MACE-MPA-0 (machine-learned potential) predicts that BaLa2Mn in R3m has a formation energy of 0.3 eV per atom.

GGA-PBEsol predicts that LaNi2Si2 in I4/mmm has a computed band gap of 0.0 eV.

r²SCAN gives B5N3PAs in Imm2 a formation energy of -0.3 eV per atom.

rSCAN gives Pb3CdSn2Se6 in Amm2 (remark: doubtful: it includes the strain energy of another functional's geometry) a formation energy of -0.6 eV per atom.

GGA-PBEsol gives BaCu4As2 in R-3m (remark: without LO-TO splitting) a highest zone-center phonon frequency of 206 cm⁻¹.

PET-OMat-S (machine-learned potential) predicts that Zr2AuZn in Cmmm has a formation energy of -0.4 eV per atom.

MACE-MPA-0 (machine-learned potential) predicts that TaZn2Sb in I-4m2 has an elastic constant C44 of 71.68 GPa, a Poisson's ratio (Hill average) of 0.322, a longitudinal speed of sound in a polycrystal of 4.518 km/s, a transverse speed of sound in a polycrystal of 2.314 km/s and an elastic Debye temperature of 300.6 K.

HISS gives VSb2 in I4/mcm ((110) biaxial strain, ε = -2%) a lowest optical phonon at the zone centre (negative if imaginary) of 127.8 cm⁻¹.

HSE06+D3(BJ) predicts that W2CSe2 in R-3m has a formation energy of -0.2 eV per atom.

r²SCAN predicts that FrAgHgS2 in I-4m2 has a density of 7.148 g/cm³, a mean distance to the nearest neighbour of 2.881 Å, a lattice constant a of 4.351 Å, a lattice constant c of 14.62 Å and a mean distance from the Ag site to its 4 nearest neighbours of 2.669 Å.

GGA-PBEsol predicts that Zn5SnSi in P4/mmm has a volume of 17 Å³ per atom.

PBEsol+DMFT predicts that GeCu2O4 in Fddd ((110) biaxial strain, ε = -1%) has a largest lasting moment of a d shell in the paramagnet of 0.856 μB and a largest instantaneous moment of a d shell of 0.939 μB.